Simulation summary

Crystal, Case, Method, Remark, Lowest eigenvalue of the saddle-point elastic dipole tensor relative to the orientation-averaged ground state (positive for lattice expansion) [eV], "Intermediate principal component of the activation elastic dipole, saddle point minus orientation-averaged ground state (positive if it expands the crystal) [eV]", "Highest principal value of the activation elastic dipole tensor (saddle point minus orientation-averaged ground state, positive for expansion) [eV]"
fcc Cu, "migration of the Co_Cu–V_Cu pair, path: the lowest for long-range travel", RPBE, a rival form or path lies close; the same calculation in PBEsol missed its lab check, -0.3, 0.3, 5.9